Within PBE, Pb_In (site 1 of 2) in ordered InAl0.5Ga0.5S3 (#146) (substitution level 1/6) (remark: doubtful: it includes the strain energy of another functional's geometry) is found to have a substitution energy of 1.15 eV.
Within PET-MAD-S 1.6+D3(BJ) (machine-learned potential), Sb_Te (site 3 of 3) in ordered MoS0.75Se0.5Te0.75 (#8) (substitution level 1/6) is found to have a substitution energy of 0.60 eV.
Within PBE, Ge_N (site 3 of 4) in ordered Ga0.75Al0.25N (#156) (substitution level 1/16) (remark: doubtful: it includes the strain energy of another functional's geometry) is found to have a substitution energy of 5.19 eV.
Within LDA, Sn_In (site 2 of 2) in In2ScGaO6 (#146) (substitution level 1/8) (remark: doubtful: it includes the strain energy of another functional's geometry) is found to have a substitution energy of 1.20 eV.
N_B in dinickel boride (#140) (substitution level 1/8) was studied in WC (remark: doubtful: it includes the strain energy of another functional's geometry), where its substitution energy equals 2.50 eV.
I_Te in ordered In0.5Ga0.5Se0.5Te0.5 (#160) (substitution level 1/7) was studied in MACE-MPA-0 (machine-learned potential) (remark: doubtful: it includes the strain energy of another functional's geometry), where its substitution energy equals -0.11 eV.
Within WC, Mo_Ta in tantalum phosphide (#187) ((0001)-oriented, in-plane biaxial strain of -1.2%, 1 of 18 sites doped) (remark: doubtful: it includes the strain energy of another functional's geometry) is found to have a substitution energy of 0.52 eV.
Within PET-OMat-S (machine-learned potential), Ta_Zr in ordered Hf0.6Zr0.4N (#12) (substitution level 1/6) is found to have a substitution energy of 1.77 eV.
Within r²SCAN, In_Ga (site 1 of 3) in Ga6P3Sb2As (#1) (substitution level 1/18) is found to have a substitution energy of 0.34 eV.
Ca_In in NaInF4 (#166) (substitution level 1/4) was studied in LDA (remark: doubtful: it includes the strain energy of another functional's geometry), where its substitution energy equals -1.45 eV.
In_Mg (site 2 of 2) in Mg3B2O6 (#58) (substitution level 1/12) was studied in SCAN (remark: doubtful: it includes the strain energy of another functional's geometry), where its substitution energy equals 5.86 eV.
Within LDA, Se_Sb in GaAlSbBi (#160) (substitution level 1/7) (remark: doubtful) is found to have a substitution energy of -0.42 eV.
N_S (3-fold site) in Sr2MgB2S6 (#12) (substitution level 1/18) was studied in PBEsol, where its substitution energy equals 1.52 eV.
Nb_Mo (site 1 of 2) in delta-molybdenum mononitride (#186) (substitution level 1/16) was studied in PBEsol, where its substitution energy equals -1.19 eV.
Within SevenNet-l3i5 (machine-learned potential), Al_Cu in CaCu2O3 (#59) (substitution level 1/8) is found to have a substitution energy of -4.66 eV.
Pb substituting for Bi in rhombohedral BiAlO3 (R3c) (1 in 8) was studied in PBEsol, where its substitution energy equals 1.36 eV.